PdZr2S4 (space group Pm), no spin by r2SCAN+rVV10 → formation energy -1.5 eV/atom
Sc2V3F15 (space group P2/m) by r2SCAN+U → formation energy -3.6 eV/atom
NaYGeO4 (space group Cmcm) by PBE → formation energy -2.4 eV/atom
Cs$_3$CrCl$_6$ (space group No. 14) by PBE → formation energy -1.7 eV/atom
Co$_2$FeCl$_7$ (space group No. 1) by r2SCAN+U → formation energy -1.0 eV/atom
Cu6GeTe2 (space group R-3m) by rev-vdW-DF2 → formation energy 0.0 eV/atom
Li$_2$Ca(CO$_3$)$_2$ (space group No. 148) by r2SCAN+rVV10 → formation energy -2.2 eV/atom
TaFeGe (space group No. 38) by r2SCAN → formation energy -0.3 eV/atom
LuZrNS (space group No. 160) by PBE → formation energy -1.7 eV/atom
Pb$_2$OI$_2$ (space group No. 12) by r2SCAN+rVV10 → formation energy -1.0 eV/atom
boron trioxide (B$_2$O$_3$) (space group No. 9) by r2SCAN+rVV10 → formation energy -2.5 eV/atom; vs lab value: B2O3 (phase not stated): formation enthalpy = -1264 kJ/mol (298 K)
ordered AuI$_{0.5}$Cl$_{0.5}$ (space group No. 38) by r2SCAN+rVV10 → formation energy -0.1 eV/atom
La3HfSb5 (space group P63/mcm) by PBEsol → formation energy -1.1 eV/atom
K3Fe4S6 (space group C2/m) by PBEsol → formation energy -0.8 eV/atom
NpGa6 (space group P4/nbm) by r2SCAN → formation energy -0.3 eV/atom
CrReRuP (space group I-4), no spin by r2SCAN → formation energy -0.2 eV/atom